Calculated properties

At the r2SCAN+rVV10 with HSE06 band edges level, the Ag interstitial (Ag_i) in ordered GeSe0.25S0.75 in P-1, No. 2 (chemically ordered alloy) (remark: a lower state may be missing) shows a zero phonon line (hole capture at charge -1) of 0.93 eV, a relaxation energy (hole capture at charge -1) of 0.25 eV and an emission width at 300 K (hole capture at charge -1) of 0.28 eV. At the HSE level, a substitutional Ir impurity at the Ti site (IrTi) in tetragonal BaTiO3 (remark: the perfect host is probably unstable at 0 K; a charge may not be stable) shows a zero phonon line (electron capture at charge +1) of 1.69 eV, a relaxation energy (electron capture at charge +1) of 0.90 eV, a mean phonon energy (electron capture at charge +1) of 79 meV, a lower bound on the Huang Rhys factor (electron capture at charge +1) of 11.3, a classical barrier to nonradiative capture (electron capture at charge +1) of 0.18 eV and an emission peak if radiative (electron capture at charge +1) of 0.80 eV. At the r2SCAN+rVV10 with HSE06 band edges level, a substitutional Ge impurity at the Mg site (GeMg) in ordered Mg0.75Cd0.25Te in P-43m, No. 215 (chemically ordered alloy) shows a zero phonon line (electron capture at charge +1) of 1.62 eV, a relaxation energy (electron capture at charge +1) of 0.35 eV, a mean phonon energy (electron capture at charge +1) of 20 meV, a lower bound on the Huang Rhys factor (electron capture at charge +1) of 17.8, a classical barrier to nonradiative capture (electron capture at charge +1) of 1.14 eV and an emission width at 300 K (electron capture at charge +1) of 0.32 eV. At the DD-RSH-CAM level, a substitutional Ba impurity at the Nb site (BaNb) in zeta-Nb2O5 shows a zero phonon line (hole capture at charge -1) of 2.43 eV, a relaxation energy (hole capture at charge -1) of 1.48 eV, a mean phonon energy (hole capture at charge -1) of 80 meV, a lower bound on the Huang Rhys factor (hole capture at charge -1) of 18.5, a classical barrier to nonradiative capture (hole capture at charge -1) of 0.15 eV and an emission peak if radiative (hole capture at charge -1) of 0.95 eV. At the r2SCAN with HSE06 band edges level, a substitutional Pb impurity at the Al site (PbAl) in ordered Ga0.125Al0.875N in Cm, No. 8 (ordered alloy, Wyckoff position 2a, coordinated by 4 N at an average distance of 1.90 Å) (remark: this method missed its lab check on levels) shows a zero phonon line (hole capture at charge 0) of 3.32 eV, a relaxation energy (hole capture at charge 0) of 0.79 eV, a mean phonon energy (hole capture at charge 0) of 73 meV, a lower bound on the Huang Rhys factor (hole capture at charge 0) of 10.9, a classical barrier to nonradiative capture (hole capture at charge 0) of 2.01 eV and an emission width at 300 K (hole capture at charge 0) of 0.60 eV. At the r2SCAN with HSE06 band edges level, a substitutional Sb impurity at the Al site (SbAl) in luzonite Ga0.75Al0.25As in P-43m, No. 215 (chemically ordered alloy) shows a zero phonon line (electron capture at charge +2) of 0.87 eV, a relaxation energy (electron capture at charge +2) of 0.18 eV, a mean phonon energy (electron capture at charge +2) of 24 meV, a lower bound on the Huang Rhys factor (electron capture at charge +2) of 7.4, a classical barrier to nonradiative capture (electron capture at charge +2) of 0.66 eV and an emission width at 300 K (electron capture at charge +2) of 0.24 eV. At the r2SCAN with HSE06 band edges level, interstitial Cl in rhombohedral LaAlO3 in R-3c (remark: a lower state may be missing; not converged with the cell's size; the guest may have taken a host atom's site) shows a zero phonon line (hole capture at charge -1) of 2.85 eV, a relaxation energy (hole capture at charge -1) of 1.72 eV and a classical barrier to nonradiative capture (hole capture at charge -1) of 0.18 eV. At the DD-RSH-CAM level, the N interstitial (N_i) in ordered inverse spinel Zn2SnO4 in P4122, No. 91 (remark: a lower state may be missing; this method missed its lab check on levels) shows a zero phonon line (hole capture at charge +1) of 2.70 eV, a relaxation energy (hole capture at charge +1) of 2.43 eV, a mean phonon energy (hole capture at charge +1) of 87 meV and a classical barrier to nonradiative capture (hole capture at charge +1) of 0.01 eV.